Calculated properties

Formula, System, Functional, Remark, Harmonic wavenumber [cm-1]
(2×1) reconstruction of clean Si(001), "band of the Si-H stretch of SiH bonded to two Cl and Ge (one mode per cell) at the reacting site after the step SiH2Cl2(g) → SiHCl2* + H* (at the two atoms of one dimer (bare Ge and bare Ge)), 2.4 nm² per periodic cell", rev-vdW-DF2, the product may have lower forms, 2124
α-cristobalite SiO2(101) with a single-silanol density of 4.9 nm⁻², "band of the antisymmetric Mo-Cl stretch of Cl bonded to Mo (one mode per cell) at the reacting site after the step O-MoCl4* + H2O → O-MoCl3(OH)* + HCl (earlier: MoCl5 binds at O-H and loses Cl as HCl), 1.6 nm² per periodic cell", rev-vdW-DF2, "such values missed their lab check in r2SCAN+rVV10; the product may have lower forms; less sure, as it couples to atoms that were held", 378